Simulation summary

Crystal	Symmetry	Case	Functional	Remark	Result
surface reaction Si2H6_ad → SiH3SiH2_ad + H_ad on Si-terminated MoSi2(112) (tetragonal phase) in the presence of 6.5 coadsorbed Br per nm²	-	supercell area of 1.24 nm²	RPBE//rev-vdW-DF2	the surface itself rearranges; the layer has a lower arrangement that the search missed; the reactant is unbound in this method, so this means little	activation barrier from the adsorbed reactant 1.79 eV
fluorine diffusion from below toward the Mo(111) surface	-	1.9 F atoms/nm², from the lowest-energy site at a depth of 2.15–4.3 Å to the lowest-energy site within 2.15 Å below the surface	BEEF-vdW + harmonic transition-state theory on rescaled rev-vdW-DF2 geometries and vibrations	not checked against measurements	log10 of the rate constant in s⁻¹ (200 °C) 9.5; log10 of the rate constant in s⁻¹ (300 °C) 10.1; log10 of the rate constant in s⁻¹ (400 °C) 10.6
β-silicon nitride	P6_3/m, no. 176	Pb_Si, electrically neutral	r²SCAN	-	displacement of Pb from the lattice site 0.11 Å
Ge(100)-(2×1):H (one H on each dimer atom) with 0.8 H per nm² replaced by Cl	-	1.28 nm² supercell	rev-vdW-DF2//r2SCAN+rVV10	r2SCAN+rVV10 missed its lab check on level shifts	shift of the vacuum level from the unmodified surface (against the potential deep in the slab) 0.29 eV
SnF4(001)	-	reaction SnBr3* + F* → Sn vacancy + SnFBr3(g) at a top Sn atom (originally bonded to 6 F), 1.65 nm² cell	ωB97M-V//r2SCAN+rVV10	not checked against measurements; a state may be metastable	desorption energy of the etch product 2.07 eV
interstitial O in amorphous In-Ga-Zn oxide (In:Ga:Zn = 1:1:2)	-	at a site where it rests at charge 0 as a peroxide ion, with O bonded to Ga at 1.93 Å, Zn at 2.04 Å, and O bonded to Ga at 1.89 Å, Zn at 1.97 Å	HISS	a learned potential made the glass; not checked against measurements, and a related check on crystals missed; a single hole may be bound too weakly; one site in one model; includes a lasting rearrangement of the glass	effective correlation energy U -0.93 eV
clean C54-TiSi2(001)	-	Cl atom (bonded to Si) of intact adsorbed SiH3Cl, adsorption density 0.64 nm⁻²	RPBE ΔSCF on r2SCAN+rVV10 geometries	not checked against measurements; the thin slab distorts; the surface is metastable, as it has a lower form; at best metastable, as a reacted form is lower	core-level Cl 2p3/2 binding-energy shift (relative to Cl bonded to Si in gaseous SiH3Cl, after adding the adsorbate-free surface's work function) -3.82 eV
bare monoclinic HfO2(-111)	-	surface O atom (bonded to 2 Hf, and to Si of the adsorbate; level with the adsorbate-free surface's top heavy atom) beside intact adsorbed SiH3(NiPr2), coverage 0.76 per nm²	HSE06 ΔSCF on r2SCAN+rVV10 geometries	its lab check passed, but had no case like this; at best metastable, as a reacted form is lower	core-level O 1s binding energy (from the vacuum level of the adsorbate-free surface, calibrated to one measured line) 535.17 eV; core-level O 1s binding-energy shift (relative to the substrate's own line) -0.32 eV
a shorted capacitor of wurtzite Al0.67Sc0.33N (0001) on Pt(111) and under Hf-ended HfN(111)	-	8 cation planes thick, ordered alloy with zigzag chains of the rarer cation, fcc Pt and rock-salt HfN strained to fit the film, abrupt single-domain model, polarized away from the top interface	PBEsol on r2SCAN+rVV10 geometries	not checked against measurements	out-of-plane electric field in the film (negative if it opposes the polarization) 7.0 MV/cm
pyridine adsorbed on AlN(10-10), with one OH on each top Al and one H on each top N	-	non-dissociative adsorption, θ = 1.08 nm⁻²	r2SCAN+rVV10 in VASP	not checked against measurements; the surface is metastable, as it has a lower form	adsorption energy (negative if bound) -0.62 eV
a-InZnO (In:Zn = 1:2)	-	O atom (bonded to 4 Zn at 1.92 to 2.04 Å), quenched sample no. 6, free of defects	r²SCAN	such values missed their lab check; a learned potential made the glass	quadrupole coupling C_Q of ¹⁷O 4.68 MHz; field-gradient asymmetry η 0.44
LiTaO3	R3c	cleavage on the (10-11) plane, LiNbO3-type structure, a corrugated cut whose sides interlock by 0.60 Å, with O outermost on both sides	r²SCAN	this cut was chosen for its relaxed work, and a flat one may break fewer bonds	rigid separation energy (at a rigid opening of 1.05 Å) 2.960 J/m²; rigid separation energy (at a rigid opening of 1.4 Å) 3.912 J/m²; rigid separation energy (at a rigid opening of 1.9 Å) 4.839 J/m²; rigid separation energy (at a rigid opening of 2.6 Å) 5.510 J/m²; rigid separation energy (at a rigid opening of 3.6 Å) 5.854 J/m²